Calculated properties

β-Si3N4 (P63/m), C on Si's site next to C on Si's site, net spin 0 μB at charge 0 and 1 μB at charge -1, in a metastable form at charge 0 by r2SCAN (remark: one charge is never the lowest (negative U); the pair isn't bound at some charges; such energies were too low in their lab check) => vertical emission energy for radiative capture of an electron by the defect in charge state 0 1.87 eV, E_abs for electron photoemission to the conduction band from q = -1 (vertical) 3.54 eV, vertical emission energy for recombination of a valence band hole with the defect in charge state -1 1.45 eV, E_abs for hole photoemission to the valence band from q = 0 (vertical) 3.11 eV
α-cristobalite SiO₂(101) surface with 4.9 single silanol groups per nm², loss peak (mostly the O-H stretch of hydrogen-bonded OH bonded to Si) in the infrared difference spectrum (after less before, reacting groups only, field normal to the surface, 20 cm-1 line width) of the step Al-O-H* + Hf(NMe2)4 → Al-O-Hf(NMe2)3* + HNMe2 (earlier: AlMe3 monomer binds at O-H and loses Me as CH4, then H2O replaces the grafted group's Me with OH, releasing CH4 (twice)), 1.6 nm² cell by r²SCAN+rVV10 (remark: such values missed their lab check in r2SCAN+rVV10; the product may have lower forms) => wave number (harmonic) 3226 cm^-1
an N vacancy with added OH near the interface of Al2O3 on GaN(0001), 1.5 Å into the GaN from interface 1, the Ga face, (0001), of GaN against Al2O3 by HISS (remark: one site in one model; the defect moves or rebonds away from this site; includes a wider rearrangement of the stack; the passivant doesn't stay bonded at the defect; not checked against measurements) => reaction energy for passivation exchanging atoms with gas-phase O₂ and H₂, Fermi level at mid-gap of GaN, exothermic negative -3.28 eV, reaction energy for defect + H₂O → passivated defect + 1/2 H₂ (negative if exothermic), Fermi level at midgap of GaN -0.52 eV
fluorinated monoclinic HfO₂(1̄11) surface with 18.3 F atoms per nm², one impact of a neutral 25 eV Ne atom, incident along the normal, on a line that passes 1.14 Å from F 1.0 Å above the top and 1.30 Å from Hf 0.5 Å below the top, slab at 0 K by r²SCAN molecular dynamics (remark: one trajectory, not a mean) => max. Ne depth relative to the highest host atom (positive below, negative above) 2.40 Å, closest-approach distance r_min of the projectile to any fluorine atom 1.48 Å, closest-approach distance r_min of the projectile to any hafnium atom 1.86 Å, closest-approach distance r_min of the projectile to any oxygen atom 1.61 Å, peak recoil kinetic energy of any single O atom in the slab 3.44 eV, peak recoil kinetic energy of any single Hf atom in the slab 1.45 eV
amorphous In-Zn oxide (In:Zn = 5:1), In atom (bonded to 5 O; to 6 O without the defect; 2.43 Å from the defect) at an O vacancy holding two H (charge 0; as two H on metals; the missing O was bonded to 2 In and 1 Zn; nearest metals Zn at 1.9 Å, In at 2.2 Å, In at 2.4 Å, Zn at 3.2 Å and In at 3.4 Å) by HSE06 on r²SCAN geometries (remark: such values missed their lab check, which had only other elements; a learned potential made the glass; the structure isn't a minimum in HSE06) => ¹¹⁵In quadrupole coupling C_Q (eQV_zz/h) -316 MHz
Ta-substituted rutile GeO₂ (P42/mnm) ([Ta] = 1.5×10²¹ cm⁻³, 4.17% of Ge sites), periodic array of neutral dopants, at the undoped r2SCAN lattice, no spin-orbit coupling by TASK on r²SCAN geometries (remark: not checked against measurements) => fraction of the conduction band edge state on tantalum 2.7 %, exchange splitting of the conduction band minimum (minority minus majority spin) 0.009 eV
rutile SnO₂, substitutional As impurity at the O site, charge +3, As relaxed off the site, like an interstitial beside a vacancy by HSE06 => arsenic–oxygen separation (3rd closest O atom neighbouring As or its initial position) 3.65 Å, k_stretch(As–O) for the 3rd closest O to As among those adjacent to it or to its initial site -0.2 eV/Å²
gas-phase ligand-exchange reaction InCl₃ + SiF₄ → InCl₂F + SiClF₃ by PW6B95-D3(BJ)//ωB97X-D3(BJ) (remark: not checked against measurements; the saddle lies below the separated products; part of the path wasn't followed, so the barrier may be higher) => enthalpy of activation at 298 K measured from the separated reactants along the singlet path 57.0 kJ mol⁻¹
aqueous-phase silicon–nitrogen bond scission by two HF in silicon nitride modeled as the Si(NHSiH₃)(NH₂)₂-NH₂ cluster, 3 further explicit waters, etchant at 1 mol/L, its parts already together, associative path by LC-ωPBE-D3(BJ)/SMD//B3LYP-D4 (remark: this method missed its lab check; ωB97M-V's Si-N barriers are far below those from measured etch rates) => Gibbs free energy barrier at 25 °C (largest rise from the reactants or any preceding minimum, including off-path minima) 45.0 kJ mol⁻¹, per-bond log10 TST rate (rate in s⁻¹) for 1 M preassociated etchant at T = 25 °C 4.9
ordered Hf₀.₅Zr₀.₅O₂ (Pc), substitutional La impurity at the Zr site adjacent to a substitutional Al impurity at the Zr site, polar orthorhombic phase, Hf and Zr in alternate (001) planes, charge -1, spin 1/2, about C1 symmetry, nucleus: O with 1 O at 2.09 Å, 2 Hf at 2.14 to 2.21 Å and 1 Zr at 2.15 Å, with the most spin by HSE06 (remark: this charge is never the stable one) => p-orbital spin population in the atom's PAW sphere 0.433 electrons
amorphous In-Ga-Zn oxide (In:Ga:Zn = 2:1:1), Zn atom (with a share of the trapped electrons; neighbours O at 1.93, 1.94 and 2.04 Å; nearest metal Zn at 2.83 Å; 1.55 Å from the defect) at an O vacancy (charge 0; the missing O was bonded to 3 In and 1 Zn; nearest metals Zn at 1.5 Å, In at 2.1 Å, In at 2.1 Å, In at 2.6 Å and In at 3.5 Å) by r2SCAN (remark: a learned potential made the glass; it may ionize in a larger cell) => defect-induced increase in the s-electron population of the atom's sphere 0.05
SiH2Cl adsorbed on Ni/Si-terminated NiSi(111) precovered with 1.9 (EtCp) per nm², 1.54 nm² cell by optB88-vdW//rev-vdW-DF2 (remark: the same calculation in rev-vdW-DF2 missed its lab check on clean surfaces; the clean surface's cell may differ in width) => ΔE_ads relative to the clean surface (positive = weaker adsorption) -0.09 eV
4H-SiC(0001), with one H on each top Si atom, etch step (*C)2Si(OH)2 + H2O(g) → (*C)Si(OH)3 + *CH (H2O breaking the Si-C back bond; once the site has reacted with 1 H2O), 0.98 nm² cell by transition-state theory on HSE06-D3(BJ)//r²SCAN+rVV10 (remark: r2SCAN+rVV10 missed its lab check on barriers; on the hexagonally stacked one of this polytype's two terraces) => log₁₀[r(1 Torr, 25 °C)/s⁻¹] for reaction from the gas phase (r per free site) -31.0, log₁₀[r(1 Torr, 250 °C)/s⁻¹] for reaction from the gas phase (r per free site) -17.1, log₁₀[r(1 Torr, 600 °C)/s⁻¹] for reaction from the gas phase (r per free site) -9.6, base-10 logarithm of the first-order rate constant in s⁻¹ for reaction of the adsorbed reactant at 25 °C -26.9, base-10 logarithm of the first-order rate constant in s⁻¹ for reaction of the adsorbed reactant at 250 °C -10.6, base-10 logarithm of the first-order rate constant in s⁻¹ for reaction of the adsorbed reactant at 600 °C -2.0
water attack on cluster-modeled SiO₂ (Si(OH)₂F-OSiH₃) with Si-O bond rupture in aqueous solution, no further explicit waters, etchant at 1 mol/L, an alternative to the lowest path found, associative path by PBE0-D3(BJ)/SMD//B3LYP-D4 (remark: this method missed its lab check) => largest free energy barrier at 25 °C measured from the reactants or any preceding minimum 124.2 kJ mol⁻¹
cubic ordered In₀.₂₅Al₀.₇₅As (P4̄3m), Ti interstitial defect, an ordered alloy by HSE06 (remark: a lower state may be missing; less sure for a partly filled d or f shell; this method missed its lab check) => charge-state transition level (2+/+) referenced to the VBM 0.78 eV, charge-state transition level (2+/+) under the CBM 1.37 eV
Ru(0001) + 1/4 ML O (hcp hollows, 2×2), band of the C-C stretch of CH bonded to two C and Ru (mixed with the bend of CH bonded to two C and two Ru; bend of CH bonded to two C and Ru; the 2nd highest in wavenumber of 3 such; one mode per cell) at the reacting site after the step RuCp2 → C10H9Ru* + H* (RuCp2 dissociates at a C-H bond of a ring), 1.0 nm² cell by rev-vdW-DF2 (remark: such values missed their lab check in r2SCAN+rVV10; the product may have lower forms) => wave number (harmonic) 1296 cm^-1
MgO, substitutional Sc impurity at the Mg site adjacent to a substitutional B impurity at the Mg site, charge +1, spin 1/2, about Cs symmetry, nucleus: O with 5 Mg at 1.97 to 2.05 Å, 2.77 Å from the atom with the most spin by r²SCAN on HSE06 geometries => quadrupolar coupling constant χ of oxygen-17 1.52 MHz, local spin population from Voronoi analysis 0.040 electrons
TaC (Fm-3m), Cr migration by the interstitial mechanism by r2SCAN (remark: not checked against measurements) => barrier to long-range 3D migration 1.29 eV, transition-state solution energy of Cr, highest saddle, vs. elemental bulk Cr 8.62 eV
BAs (F-43m) with 3.12% of the As atoms replaced by Si (1.1×10²¹ cm⁻³), periodic array of neutral dopants, at the undoped r2SCAN lattice, no spin-orbit coupling by TASK on r²SCAN geometries (remark: the same calculation in HSE06 missed its lab check) => hole optical mass from rigid-band filling of the pure host to the same carrier concentration 0.311 m0, unscreened intraband plasma energy ħω_p of the dopant-free host with the Fermi level rigidly shifted to the same hole density 2.25 eV
the reaction MoH2(EtCp)2* → MoH(EtCp)2* + H* on Mo(110) precovered with 1.7 (EtCp) per nm², 1.75 nm² cell by harmonic transition-state theory on rev-vdW-DF2 (remark: this method missed its lab check on clean surfaces' barriers; an adsorbate's ring lies on the surface, and has nearly left its metal; may be too fast, as any rise to the separated fragments isn't counted) => base-10 logarithm of the forward reaction rate constant in s⁻¹ at 200 °C 11.4, base-10 logarithm of the forward reaction rate constant in s⁻¹ at 300 °C 11.7, base-10 logarithm of the forward reaction rate constant in s⁻¹ at 400 °C 11.9
wurtzite AlN (P63mc), Co on Al's site, charge +1, 5 unpaired electrons, no free-carrier scattering, 1e20 defects/cm³ by r²SCAN + T-matrix and Boltzmann transport (remark: this method missed its lab check on dopants that give free carriers; the defect's scattering is probably a little low; leaves out scattering by the defect's spin or reorientation) => mean phonon scattering rate at 2 THz due solely to defect-induced IFC changes 0.095 ns⁻¹, mean phonon scattering rate at 3 THz due solely to defect-induced IFC changes 0.44 ns⁻¹, mean phonon scattering rate at 4 THz due solely to defect-induced IFC changes 1.3 ns⁻¹, mean phonon scattering rate at 6 THz due solely to defect-induced IFC changes 5.6 ns⁻¹, mean phonon scattering rate at 8 THz due solely to defect-induced IFC changes 26 ns⁻¹, mean phonon scattering rate at 12 THz due solely to defect-induced IFC changes 43 ns⁻¹
bare C54-TiSi2(001), N atom (bonded to 2 C and Zr, and to Ti of the surface; one of 3 alike) of intact adsorbed Zr(NMe2)4, coverage 0.64 per nm² by RPBE ΔSCF on r²SCAN+rVV10 geometries (remark: not checked against measurements; the thin slab distorts; the surface is metastable, as it has a lower form; a bond of the surface opens) => N 1s XPS chemical shift vs. N bonded to 2 C and Zr in gas-phase Zr[N(CH3)2]4 (adsorbate-free surface work function added) -0.41 eV
a-In–Ga–Zn–O with cation ratio In:Ga:Zn = 1:2:1, O atom (bonded to 1 In and 2 Ga at 1.85 to 2.18 Å), defect-free, quenched sample 6 by r2SCAN (remark: such values missed their lab check; a learned potential made the glass) => electric quadrupole coupling constant C_Q of the O-17 nucleus 5.63 MHz, EFG asymmetry parameter η 0.26
Si, substitutional Sn atom adjacent to a substitutional Au atom, charge 0, spin 1/2, about Cs symmetry, nucleus: Si with 3 Si at 2.32 to 2.36 Å and 1 Au at 2.36 Å, 4.13 Å from the atom with the most spin by r²SCAN on HSE06 geometries (remark: rough, as it's sensitive to the k-mesh; the isotropic part lacks core polarization) => isotropic part of the ²⁹Si hyperfine tensor 27.7 MHz, ²⁹Si dipolar hyperfine coupling T (A∥ = a_iso + 2T) 2.92 MHz
GeO₂-on-germanium system with (001) substrate orientation, Ge atom (bonded to 4 O at 1.75 to 1.78 Å; 4.8 Å into the amorphous GeO2 from the interface) in a stack by r²SCAN ΔSCF on HSE06 geometries (remark: atoms' shifts narrowly missed their lab check; one small model of the interface; a final state kept from drawing electrons into an empty level; includes this model's interface dipole) => Ge 2p binding energy shift relative to the average inside the Ge layer 2.51 eV
AlH2(acac) adsorbed on Al/Cu-terminated θ-CuAl2(101), acac: acetylacetonate by rev-vdW-DF2 (remark: this method missed its lab check on binding energies) => harmonic free energy of adsorption at 10 Pa and 200 °C -0.03 eV, harmonic free energy of adsorption at 10 Pa and 300 °C 0.29 eV, harmonic free energy of adsorption at 10 Pa and 400 °C 0.61 eV
amorphous Al₂O₃ film on amorphous InGaZnO₄, O atom (bonded to 4 Al at 1.77 to 2.11 Å; 4.1 Å from the defect's centre; 4.5 Å into the amorphous Al2O3 from the interface) at an O vacancy (charge +2; 0.4 Å into the amorphous Al2O3 from the interface) in a stack by PBEsol ΔSCF on HSE06 geometries (remark: atoms' shifts narrowly missed their lab check; one small model of the interface; includes a wider rearrangement of the stack; an unsure alignment; atoms move off their sites) => O 1s binding energy shift relative to the average inside the defect-free amorphous Al₂O₃ 0.77 eV, ΔE_init(O 1s) relative to the mean binding energy inside defect-free a-Al₂O₃ 0.82 eV, O 1s binding energy shift arising from final-state effects, relative to the average line inside the amorphous Al₂O₃ in the absence of the defect -0.05 eV
clean (110) surface of InAs, reaction GeH4(g) → GeH3* + H* (dissociative adsorption; GeH3 goes to the In atom and H to the As atom) at two bonded surface atoms (bare In and bare As), 1.57 nm² cell by ωB97M-V//r²SCAN+rVV10 (remark: r2SCAN+rVV10 missed its lab check on barriers) => ΔE‡ (from the adsorbed state) 1.59 eV, apparent activation energy (TS relative to the separated reactants) 1.22 eV, barrier for the reverse reaction 1.43 eV, overall energy barrier (largest rise from any state to a later one) 1.59 eV
(0001)-oriented α-Al₂O₃ with a hydroxylated surface, 15.3 bridge-bonded OH per nm², reaction O-AlEt2* + O3 → O-AlEt(CH2CH2-OOOH)* (oxidant's insertion; following O-H* + AlEt3 → O-AlEt2* + C2H6; the grafted Al is bonded to one O and one OH of the surface), 1.37 nm² cell by RPBE//r²SCAN+rVV10 (remark: not checked against measurements; a barrierless path may exist; a lower path may exist; its electronic state is in doubt; one determinant describes ozone poorly) => ΔE‡ (from the adsorbed state) 0.35 eV
GaAs, substitutional O impurity at the As site adjacent to a Ga-on-As antisite defect, charge -1, Cs symmetry by r2SCAN => mean O–Ga distance over 3 neighbors of the defect O atom in a 64-site cell with one k-point 2.027 Å, net μ_spin 0 μ_B
In-Ga-O in the amorphous phase (In:Ga at. ratio 1:1), Ga atom (neighbours O at 1.84, 1.92, 1.95 and 2.09 Å; H at 1.63 Å; nearest metal Ga at 3.02 Å; 1.63 Å from the defect) at an O vacancy holding two H (charge 0; as two H on metals; the missing O was bonded to 2 In and 1 Ga; nearest metals Ga at 1.7 Å, In at 2.2 Å, In at 2.2 Å, In at 3.6 Å and Ga at 3.7 Å) by HSE06 ΔSCF on r²SCAN geometries (remark: not checked against measurements; a learned potential made the glass) => gallium 2p core-level binding energy minus its mean value in the film without defects -0.24 eV
polar orthorhombic (Pca21) ZrO₂ with La on 6.25% of the cation sites and compensating vacancies on 1.56% of the O sites, (001) film at 0% biaxial strain, one quasi-random Zr30La2O63 cell, lowest unconstrained path found for polarization reversal in 32 formula units by HSE06 on r²SCAN+rVV10 geometries => theoretical bandgap (at the transition state) 5.35 eV